DFT results

Formula	System	Theory	Remark	Result
non-crystalline HfO2 with 6.7 surface OH groups per square nanometer	reaction O-H* + Hf(NEtMe)4 → O-Hf(NEtMe)3* + HNEtMe (Hf(NEtMe)4 = tetrakis(ethylmethylamido)hafnium) at a full inhibitor layer of bis(dimethylamino)dimethylsilane (bound by SiMe2(NMe2)2 + H* → SiC4H12N* + C2H7N; 1.7 per nm²), 1.19 nm² surface unit cell	ωB97M-V//r²SCAN+rVV10	not checked against measurements; a surface atom is drawn up, over an unknown barrier; one patch of a glass that a learned potential made	E(adsorbed products) − E(separated reactants) -0.55 eV; net reaction energy with reactants and products at infinite separation 0.13 eV
amorphous InGaZnO_x (In/Ga/Zn molar ratio 3/2/1)	In atom (bonded to 6 O; 3.80 Å from the defect) at interstitial H (charge +1; as a hydroxyl; nearest metals Ga at 2.4 Å, In at 2.6 Å, Zn at 2.6 Å, Ga at 2.8 Å and In at 3.1 Å)	LAK on r²SCAN geometries	such values missed their lab check, which had only other elements; a learned potential made the glass	indium-115 quadrupolar coupling C_Q -256 MHz